First-principles data

## 6H-zinc sulfide, substitutional platinum impurity at the zinc site (site 1 of 3), 4.17% Pt substitution
HSE06 results
remark: doubtful
total magnetization of the cell: 2 Bohr magnetons

## MgCu2P2O8 in P1, triclinic, neutral phosphorus self-interstitial, 26-atom supercell
r²SCAN results
remark: doubtful: the moment doesn't fit the electron count, so bands are partly filled on this k-mesh
total magnetization of the cell: 1.582 Bohr magnetons
highest spin moment of any atom: 0.519 Bohr magnetons

## In6NP5 in Pmm2, orthorhombic, substitutional iron impurity at the indium site (site 4 of 4), site fraction 1/12
N12 results
remark: doubtful: the moment doesn't fit the electron count, so bands are partly filled on this k-mesh
total magnetization of the cell: 4.181 Bohr magnetons
highest spin moment of any atom: 2.974 Bohr magnetons

## PbCo2F6 in P-31m, trigonal, neutral oxygen interstitial defect, 27-atom supercell
r²SCAN results
total magnetization of the cell: 20 Bohr magnetons
highest spin moment of any atom: 3.021 Bohr magnetons

## AcTlI, neutral vacancy on the iodine sublattice in a sheet, 24-atom supercell
r²SCAN+rVV10 results
total magnetization of the cell: 1 Bohr magnetons
highest spin moment of any atom: 0.061 Bohr magnetons

## tiemannite (mercury selenide), substitutional iridium impurity at the mercury site, site fraction 1/16
M08-HX results
remark: doubtful
total magnetization of the cell: 3 Bohr magnetons
highest spin moment of any atom: 1.841 Bohr magnetons

## KNaSmNbO5 in P4/nmm, tetragonal, neutral antisite sodium on the potassium sublattice, 36-atom supercell
SCAN+rVV10 results
total magnetization of the cell: 20 Bohr magnetons
highest spin moment of any atom: 4.952 Bohr magnetons

## AgP2VS6, substitutional magnesium impurity at the phosphorus site in a sheet, site fraction 1/4
r²SCAN+D3(BJ)-ATM results
remark: not the ground state
total magnetization of the cell: 3 Bohr magnetons
highest spin moment of any atom: 1.819 Bohr magnetons

## CaSn2O3 in Pnma, orthorhombic, substitutional nitrogen impurity at the oxygen site (site 2 of 2), 8.33% N substitution
rSCAN results
total magnetization of the cell: 1 Bohr magnetons
highest spin moment of any atom: 0.365 Bohr magnetons

## Na2H4AlO4Cl in P4/nmm, neutral Cl interstitial, 48-atom cell
TM results
total magnetization of the cell: 1 Bohr magnetons
highest spin moment of any atom: 0.347 Bohr magnetons

## NaCrSe2 in R3m, rhombohedral, substitutional chlorine impurity at the selenium site (site 2 of 2), site fraction 1/14
PBEsol results
total magnetization of the cell: 22 Bohr magnetons
highest spin moment of any atom: 3.099 Bohr magnetons

## zirconium trisulfide (ZrS3) in P21/m, monoclinic, substitutional manganese impurity at the sulfur site (site 1 of 3), site fraction 1/24
HSEsol results
remark: doubtful
total magnetization of the cell: 5 Bohr magnetons